First-principles data

Task: estimate the DFT-HSE06 result for SrSn2Ge2 in P-3m1, no. 164.
Answer: calculated VBM–CBM gap 0.0 eV

Q: What does DFT-HSE06 give for Sc3TiIr4 in P4/mmm, no. 123?
A: The calculated VBM–CBM gap is 0.0 eV.

Q: What does DFT-r2SCAN give for Sr2Pd2SbAs in C2/m, no. 12?
A: The calculated VBM–CBM gap is 0.0 eV.

Q: What does HSE12s+SOC give for Ge5C in P21?
A: The calculated VBM–CBM gap is 0.0 eV.

Q: What does TASK give for Pb2Ge2STe3 in R3m, no. 160?
A: The calculated VBM–CBM gap is 1.4 eV.

Task: estimate the sX-LDA result for Ca3AlGa2Si2NbO14 in C2, no. 5 ([100] axis strained uniaxially by +0.5%).
Answer: calculated VBM–CBM gap 5.2 eV

Q: What does evGW@r²SCAN give for ZnBi2ZrO6 in R3, no. 146?
A: The calculated VBM–CBM gap is 4.4 eV.

Q: What does DFT-PBEsol give for NbMoSi2C4 in P3m1, no. 156 (pressurized to 4 GPa)?
A: The calculated VBM–CBM gap is 0.0 eV.

Q: What does r²SCAN+D3(BJ) give for MgAl2SiO6 in R-3, no. 148?
A: The calculated VBM–CBM gap is 6.8 eV.

Q: What does DFT-HSE06 give for BaSrHf3O8 in Cm, no. 8?
A: The calculated VBM–CBM gap is 5.8 eV.

Q: What does HISS+SOC give for V4ZnC2Sb in P-6m2, no. 187?
A: The calculated VBM–CBM gap is 0.0 eV.

Q: What does DFT-HSE06 give for Y5InN6 in P2/m, no. 10?
A: The calculated VBM–CBM gap is 1.6 eV.